Relaxed structures from a DFT study of an N dangling bond (backed by two Si) near the interface of Si3N4 on GaN(1-100)

They can include metastable forms and reference structures, such as a clean host or a free molecule. Learned potentials proposed many of the starting structures, and made any amorphous part.

A periodic cell (Ga160H35N300Si100, charge -1), relaxed in HSE06:
595
Lattice="12.7344 10.3688 0 -12.7344 10.3688 0 -0.7444 -0.0573 24.4299" pbc="T T T"
Ga 4.686 12.783 0.445
Ga -4.948 12.984 0.439
Ga 7.785 12.955 0.446
Ga -1.794 2.431 0.521
N 4.556 4.465 0.534
Ga -8.047 12.794 0.451
Ga -1.795 12.812 0.524
N 4.561 14.837 0.528
N -11.305 9.608 0.619
N 1.429 9.607 0.619
Ga 1.469 2.526 0.657
N -1.904 4.455 0.75
N -5.041 4.606 0.698
N 1.297 4.575 0.695
N -1.889 9.688 0.69
N 10.847 9.691 0.697
Ga 1.468 12.893 0.658
N 1.298 14.943 0.701
N -5.036 14.985 0.68
N -1.902 14.825 0.752
Ga -8.18 7.749 0.929
Ga -1.896 7.723 0.927
Ga 1.285 7.685 0.907
Ga 4.558 7.75 0.935
N -7.998 9.689 0.856
N 4.732 9.69 0.857
Ga -1.902 18.093 0.925
Ga 1.279 18.054 0.91
Ga -5.019 7.71 0.961
Ga 7.714 7.714 0.975
N -4.965 9.648 0.979
N 7.768 9.653 0.985
Ga -0.191 10.335 1.515
Ga 12.539 10.333 1.515
N -3.397 12.319 1.54
N 9.339 12.318 1.543
N -0.189 1.92 1.554
Ga 2.959 5.136 1.574
Ga -9.703 10.339 1.635
Ga 3.034 10.337 1.634
N -9.639 12.298 1.601
N -0.191 12.288 1.555
N 3.096 12.299 1.601
N -6.477 12.36 1.577
N 6.254 12.36 1.58
Ga 2.956 15.503 1.576
Ga -3.453 5.134 1.735
Ga -0.288 5.143 1.688
Ga 6.117 5.13 1.672
Ga -3.379 10.383 1.73
Ga 9.354 10.377 1.731
Ga -3.462 15.509 1.725
Ga -0.293 15.513 1.689
Ga 6.105 15.493 1.682
N -6.63 7.062 1.837
N -0.317 7.101 1.846
N 2.914 7.086 1.761
Ga -6.511 10.426 1.789
Ga 6.221 10.421 1.789
N -0.317 17.471 1.848
N 2.916 17.454 1.754
N -3.45 7.074 1.876
N 6.099 7.063 1.854
N -3.446 17.446 1.888
Ga -0.211 2.54 3.431
Ga 3.024 2.561 3.444
N 2.971 4.514 3.443
N -0.207 9.719 3.422
Ga -6.551 12.943 3.449
Ga -3.395 12.928 3.437
Ga -0.213 12.91 3.431
Ga 3.023 12.928 3.444
Ga 9.34 12.923 3.44
N 2.972 14.883 3.443
N -0.206 20.089 3.424
N -3.428 4.496 3.547
N -0.241 4.493 3.511
N -9.756 9.7 3.474
N 2.977 9.701 3.476
Ga 6.182 12.939 3.452
N -6.604 14.881 3.506
N -3.428 14.867 3.543
N -0.241 14.862 3.513
N 6.129 14.879 3.51
Ga 2.939 7.736 3.571
Ga -6.604 7.751 3.617
Ga -3.421 7.751 3.644
Ga -0.255 7.759 3.616
Ga 6.129 7.752 3.625
Ga 9.314 7.752 3.65
N -6.566 9.715 3.585
N -3.378 9.715 3.55
N 6.167 9.717 3.59
N 9.357 9.717 3.556
Ga -0.256 18.129 3.617
Ga 2.939 18.104 3.568
N -1.796 1.928 4.392
N 1.401 1.933 4.37
Ga 1.373 5.14 4.402
Ga 4.539 5.156 4.426
Ga -11.357 10.348 4.38
Ga -1.772 10.348 4.42
Ga 1.377 10.348 4.379
Ga 4.553 10.35 4.441
Ga 10.964 10.347 4.422
Ga -8.18 10.351 4.439
N -8.141 12.301 4.41
N -4.972 12.303 4.41
N -1.798 12.297 4.391
N 1.4 12.302 4.369
N 4.592 12.302 4.411
N 7.762 12.304 4.412
Ga 1.371 15.509 4.402
Ga 4.537 15.524 4.429
Ga -1.823 5.141 4.458
Ga -5.016 5.153 4.46
N -8.209 7.109 4.495
N -5.021 7.105 4.527
N -1.831 7.098 4.532
N 1.352 7.099 4.484
N 4.522 7.109 4.502
N 7.714 7.106 4.534
Ga -4.97 10.355 4.468
Ga 7.763 10.354 4.47
Ga -5.016 15.524 4.457
Ga -1.825 15.511 4.456
N -1.829 17.468 4.537
N 1.355 17.468 4.482
Ga 1.387 2.56 6.234
N -11.358 9.703 6.229
N 1.375 9.703 6.229
Ga 1.386 12.928 6.233
Ga -1.798 2.554 6.256
N -5.01 4.515 6.292
N -1.821 4.504 6.295
N 1.381 4.513 6.255
N 4.553 4.523 6.271
Ga -5.012 7.749 6.34
Ga -1.827 7.739 6.342
Ga 1.363 7.742 6.303
Ga 7.722 7.75 6.344
Ga -8.193 7.753 6.318
Ga 4.54 7.753 6.322
N -8.189 9.71 6.269
N -4.981 9.705 6.284
N -1.782 9.699 6.262
N 4.545 9.711 6.272
N 7.753 9.706 6.287
N 10.953 9.7 6.264
Ga -8.16 12.941 6.259
Ga -4.984 12.937 6.266
Ga -1.799 12.923 6.254
Ga 4.573 12.94 6.26
Ga 7.751 12.936 6.268
N -5.01 14.884 6.291
N -1.822 14.873 6.295
N 1.381 14.882 6.255
N 4.553 14.892 6.272
Ga -1.826 18.108 6.345
Ga 1.364 18.111 6.303
N -0.196 1.919 7.187
Ga -3.42 5.141 7.225
Ga -0.214 5.135 7.195
Ga 2.966 5.155 7.203
Ga 6.139 5.16 7.221
N -6.607 7.115 7.245
N -3.427 7.095 7.246
N -0.225 7.092 7.22
N 2.949 7.109 7.225
N 6.127 7.115 7.247
Ga -12.928 10.333 7.188
Ga -9.783 10.348 7.176
Ga -3.38 10.338 7.172
Ga -0.194 10.333 7.187
Ga 2.95 10.348 7.177
Ga 9.355 10.338 7.174
Ga -6.585 10.356 7.164
Ga 6.149 10.355 7.166
N -9.76 12.304 7.185
N -6.576 12.311 7.208
N -3.388 12.292 7.193
N -0.197 12.288 7.186
N 2.974 12.304 7.185
N 6.158 12.311 7.209
N 9.347 12.293 7.194
Ga -3.421 15.51 7.224
Ga -0.215 15.503 7.194
Ga 2.965 15.523 7.204
Ga 6.139 15.529 7.222
N -3.426 17.464 7.249
N -0.222 17.46 7.222
N 2.951 17.478 7.223
Ga -0.191 2.534 9.049
Ga -3.388 2.551 9.05
N -0.21 4.486 9.032
Ga -0.242 7.724 9.044
Ga -9.782 7.755 9.046
Ga 2.952 7.755 9.048
N -9.774 9.712 9.009
N -6.583 9.725 8.975
N -3.389 9.68 8.983
N -0.182 9.681 9.024
N 2.959 9.712 9.01
N 6.152 9.726 8.977
N 9.346 9.681 8.985
Ga -3.388 12.921 9.049
Ga -0.192 12.903 9.048
Ga -9.752 12.952 9.033
Ga 2.981 12.952 9.033
N -0.21 14.855 9.032
Ga -0.242 18.093 9.045
N -0.182 20.05 9.026
N -3.44 4.5 9.065
N 2.984 4.532 9.051
Ga -3.448 7.725 9.078
Ga -6.602 7.768 9.076
Ga 6.132 7.768 9.078
Ga -6.571 12.961 9.065
Ga 6.163 12.961 9.066
N -6.589 14.905 9.061
N -3.44 14.869 9.064
N 2.983 14.901 9.051
N 6.146 14.905 9.061
Ga -3.448 18.093 9.08
N -1.843 7.047 9.941
N 1.351 7.093 9.948
Ga -1.799 10.288 9.91
Ga 7.757 10.35 9.874
Ga 10.935 10.288 9.912
Ga -8.168 10.401 9.87
Ga -4.978 10.35 9.872
Ga 4.567 10.401 9.871
N -1.842 17.416 9.942
N 1.352 17.462 9.948
N -1.785 1.875 9.971
N 1.419 1.908 9.992
Ga -1.823 5.093 9.951
Ga 1.378 5.132 9.963
Ga -5.025 5.153 10.044
Ga 4.576 5.175 10.015
N -8.201 7.128 9.983
N -5.04 7.106 10.038
N 4.533 7.128 9.983
N 7.695 7.106 10.039
Ga -11.337 10.322 9.992
Ga 1.397 10.322 9.992
N -1.786 12.244 9.97
N -4.973 12.314 9.995
N 1.418 12.278 9.992
N 7.762 12.314 9.996
N -8.18 12.36 10.007
N 4.554 12.361 10.007
Ga -5.025 15.523 10.045
Ga -1.823 15.462 9.95
Ga 1.377 15.5 9.962
Ga 4.576 15.543 10.014
N -4.975 9.683 11.638
N 7.76 9.684 11.639
N -8.12 9.778 11.641
N 4.615 9.78 11.641
N -1.787 9.585 11.69
N 10.947 9.585 11.692
Ga -1.76 2.456 11.83
Ga 1.459 2.523 11.838
N -1.834 4.398 11.754
N 1.405 4.467 11.784
Ga -1.901 7.642 11.765
Ga 1.296 7.734 11.755
Ga -8.249 7.823 11.785
Ga 4.486 7.823 11.786
Ga -1.761 12.826 11.829
Ga 1.458 12.892 11.838
N -1.833 14.768 11.754
N 1.404 14.837 11.785
Ga -1.902 18.011 11.767
Ga 1.295 18.102 11.755
N -5.076 4.546 11.906
N 4.61 4.617 11.88
Ga -5.081 7.761 11.897
Ga 7.653 7.761 11.899
N -11.302 9.691 11.854
N 1.432 9.692 11.854
Ga -8.169 13.04 11.874
Ga -4.936 12.964 11.86
Ga 4.565 13.038 11.874
Ga 7.798 12.961 11.861
N -5.076 14.915 11.906
N 4.609 14.986 11.881
Ga -6.509 10.413 12.544
Ga 6.226 10.411 12.547
N -0.302 6.959 12.634
Ga -3.375 10.144 12.622
Ga 9.358 10.142 12.626
N -6.561 12.334 12.646
N 6.173 12.334 12.647
N -0.301 17.328 12.634
Ga -0.235 4.959 12.712
N 2.855 7.099 12.7
Ga -0.237 15.329 12.712
N 2.855 17.469 12.704
N -0.096 1.852 12.754
Ga -3.403 4.956 12.791
Ga 2.945 5.164 12.763
N -3.465 6.939 12.766
Ga -12.963 10.246 12.75
Ga -0.228 10.246 12.75
Ga -9.597 10.332 12.765
Ga 3.138 10.333 12.767
N -3.353 12.104 12.789
N 9.382 12.103 12.79
N -0.097 12.221 12.753
Ga -3.404 15.326 12.792
Ga 2.943 15.535 12.762
N -3.464 17.309 12.766
N -6.733 7.37 12.933
N 6.002 7.371 12.931
Ga -6.615 5.3 13.043
N -9.702 12.294 12.98
N 3.033 12.298 12.98
Ga 6.119 5.301 13.053
H -6.569 12.512 13.65
H 6.165 12.509 13.652
N -8.89 9.162 14.134
N 3.845 9.161 14.132
H -0.77 9.876 14.14
H -0.765 20.246 14.142
Si -10.063 7.979 14.23
Si 2.674 7.977 14.226
N -3.773 9.193 14.203
N 8.959 9.192 14.206
Si -0.296 7.417 14.302
Si -0.298 17.785 14.302
N -3.435 3.879 14.372
N -0.311 4.045 14.354
N 3.171 4.343 14.41
Si -3.458 7.537 14.444
Si 5.457 8.55 14.356
Si -7.278 8.552 14.353
N -6.361 9.966 14.369
N 6.373 9.967 14.372
N -3.433 14.249 14.372
N -0.315 14.416 14.354
N 3.169 14.72 14.412
Si -3.461 17.904 14.448
Si -3.154 2.189 14.513
Si -0.104 2.384 14.462
Si -3.153 12.56 14.511
Si -0.106 12.756 14.461
N 1.06 8.446 14.608
N 1.058 18.815 14.612
Si -9.825 13.033 14.654
Si 2.907 13.038 14.652
N -1.853 7.506 14.961
N -6.718 15.367 14.992
N 6.015 15.37 14.99
N -1.854 17.874 14.961
N -1.567 1.776 15.12
N -1.567 12.145 15.119
Si -4.855 10.038 15.185
Si 7.878 10.034 15.193
N 1.398 2.147 15.399
N 0.288 6.289 15.427
N 1.398 12.521 15.396
N 0.289 16.656 15.425
Si 4.475 4.425 15.527
N -4.315 6.317 15.488
H -1.561 11.229 15.55
Si 4.473 14.797 15.527
N -4.316 16.685 15.486
H -1.561 0.862 15.555
N -4.148 11.593 15.625
N 8.586 11.593 15.626
N 2.877 7.147 15.684
N 5.573 7.574 15.748
N 2.875 17.523 15.694
N -7.162 7.577 15.752
N -8.472 13.024 15.809
N 4.263 13.032 15.809
Si -3.558 4.678 15.859
Si -0.363 4.825 15.855
H -1.795 7.274 15.945
Si -3.56 15.052 15.857
Si -0.37 15.196 15.857
H -1.798 17.651 15.947
Si -5.978 6.308 16.034
Si 6.759 6.307 16.059
Si 1.278 7.449 16.095
Si 1.272 17.818 16.098
N -1.961 4.854 16.516
N -5.041 9.04 16.543
H -5.419 13.899 16.489
H 7.323 13.887 16.47
N -1.964 15.225 16.518
N 7.695 9.037 16.55
Si -8.539 7.12 16.695
Si 4.197 7.114 16.692
H -6.016 8.794 16.677
H 6.726 8.769 16.687
N -4.481 3.552 16.881
N -10.521 10.479 16.907
N 2.214 10.486 16.904
N -4.479 13.922 16.879
N 4.252 5.37 16.98
N 4.263 15.747 16.986
Si 1.611 1.757 17.148
H 1.571 4.871 17.13
Si 1.608 12.13 17.144
H 1.573 15.231 17.121
N 0.633 4.501 17.24
N 0.634 14.867 17.236
Si -4.086 12.249 17.296
Si 8.645 12.24 17.299
Si -8.322 12.617 17.477
Si 4.408 12.62 17.474
N 0.783 8.03 17.563
H -2.835 9.777 17.595
H 9.888 9.78 17.614
N 0.782 18.391 17.571
N -6.129 6.262 17.891
N 6.609 6.253 17.885
Si -11.708 9.72 17.867
Si 1.03 9.727 17.863
N -0.7 9.95 17.948
N -0.701 20.314 17.949
Si -4.214 9.468 17.951
Si 8.511 9.454 17.97
N -7.964 10.973 18.029
N 4.764 10.987 18.024
Si -1.872 5.337 18.128
N -8.895 8.103 18.08
N 3.817 8.103 18.062
Si -9.314 9.848 18.104
Si 3.425 9.844 18.102
N -9.897 12.894 18.145
N 2.833 12.905 18.139
Si -1.889 15.714 18.132
Si 5.374 5.103 18.241
N -7.122 13.659 18.234
N 5.614 13.666 18.236
N 0.23 1.996 18.275
N -2.641 2.108 18.283
N -1.831 7.032 18.313
N -5.007 11.035 18.297
N 7.721 11.039 18.294
N 0.228 12.368 18.274
N -2.643 12.479 18.281
Si 5.37 15.462 18.251
N -1.846 17.404 18.315
Si -0.658 8.216 18.471
Si -0.668 18.578 18.475
Si -1.242 1.043 18.716
Si 0.367 3.696 18.731
Si -1.243 11.418 18.713
Si 0.358 14.069 18.727
H 2.317 6.21 18.857
H 2.34 16.557 18.858
N -3.402 5.128 18.975
N -4.281 8.073 18.96
N 8.449 8.076 18.986
Si 6.191 10.643 19.017
Si -6.537 10.655 19.026
N -3.41 15.497 18.981
N -1.165 4.213 19.242
N -10.65 9.845 19.243
N 2.083 9.851 19.24
N -1.171 14.585 19.24
Si -5.886 7.513 19.274
Si -2.777 3.512 19.412
Si -3.204 6.837 19.39
Si 3.418 7.003 19.403
Si 6.856 7.519 19.407
N -6.698 9.013 19.402
N 5.994 9.011 19.363
Si -2.788 13.889 19.414
Si -3.221 17.204 19.416
Si 3.42 17.371 19.412
N 4.745 5.857 19.683
N 4.77 16.23 19.708
Si 2.765 2.904 19.867
N 1.563 4.174 19.919
H -5.231 4.347 19.894
Si 5.789 13.136 19.905
Si -6.952 13.156 19.907
Si 2.749 13.262 19.86
N 1.558 14.544 19.919
H -5.279 14.825 19.971
N -0.149 8.371 20.078
H -7.391 8.941 20.141
N -0.149 18.737 20.079
H 5.402 8.971 20.189
N -1.691 10.828 20.365
N 11.049 10.827 20.37
Si -11.258 8.924 20.521
Si 1.483 8.927 20.521
N 6.01 11.544 20.505
N -6.73 11.554 20.506
N 4.307 13.645 20.494
N -8.424 13.668 20.51
N -5.799 14.216 20.602
N 6.952 14.208 20.587
N -9.92 7.828 20.812
N 2.814 7.833 20.807
N -3.286 2.827 20.935
N -3.295 13.193 20.931
H -0.665 3.346 20.955
N -2.769 6.884 21.01
N -5.857 7.233 21.002
N 6.882 7.175 21.043
N -10.619 12.186 20.998
N 2.11 12.187 21.002
H -0.67 13.72 20.954
N -2.706 17.271 21.008
Si 4.826 4.843 21.11
Si 4.78 15.17 21.109
H -2.061 6.176 21.219
Si -0.863 9.509 21.167
H -1.956 16.608 21.203
Si -0.87 19.867 21.176
H -5.761 6.273 21.292
H -9.961 11.519 21.374
H 2.773 11.527 21.381
Si 1.766 4.984 21.465
Si 1.747 15.345 21.47
Si -2.116 1.704 21.564
N -0.639 2.536 21.563
Si -2.123 12.078 21.556
N -0.643 12.903 21.554
N -12.044 9.772 21.812
N 0.692 9.778 21.81
N 3.367 5.261 21.863
Si -4.722 13.611 21.877
Si 8.018 13.596 21.879
N 3.35 15.588 21.875
Si 0.96 2.32 22.149
Si 0.95 12.685 22.151
Si -6.851 11.386 22.296
Si 5.885 11.359 22.299
N 1.159 6.381 22.359
Si -2.959 7.825 22.387
Si 6.927 8.193 22.381
Si -5.8 8.269 22.443
N 1.161 16.75 22.366
Si -2.972 18.191 22.386
H -1.165 3.903 22.472
Si 2.634 7.425 22.492
N -1.763 9.055 22.527
H -1.166 14.271 22.475
Si 2.619 17.811 22.501
N -1.76 19.421 22.541
N -4.224 9.03 22.649
N 1.232 3.915 22.661
N 8.508 9.022 22.66
N -6.995 9.59 22.67
N 5.738 9.586 22.677
N 1.215 14.281 22.665
N -7.164 15.196 22.705
N 5.578 15.22 22.682
N -4.288 4.598 22.857
N -1.278 4.845 22.866
N -5.618 12.468 22.906
N 7.111 12.471 22.906
N -4.28 14.961 22.86
N -1.277 15.209 22.874
N -10.048 9.176 23.108
N 2.688 9.17 23.106
N -2.598 11.686 23.197
N 10.131 11.683 23.199
N -8.307 11.621 23.305
N 4.422 11.623 23.303
Si 0.338 5.189 23.423
Si 4.077 5.289 23.432
Si -2.902 10.018 23.384
Si 9.816 10.007 23.381
Si -11.52 10.075 23.384
Si 1.223 10.071 23.382
Si 0.331 15.557 23.433
Si 4.073 15.661 23.431
Si -5.741 5.33 23.521
Si -8.551 9.921 23.531
Si 4.19 9.913 23.525
Si -5.738 15.74 23.471
N 1.025 1.385 23.561
Si -2.782 5.153 23.578
N -5.842 7.028 23.645
N 1.021 11.751 23.562
Si -2.786 15.523 23.574
N -2.848 6.816 23.731
N -8.992 6.922 23.681
N 3.734 6.915 23.698
N 6.881 7.043 23.682
N -2.846 17.183 23.735
H 0.014 6.819 24.079
H 0.01 17.181 24.085
H -5.769 9.848 24.425
H 6.961 9.817 24.42
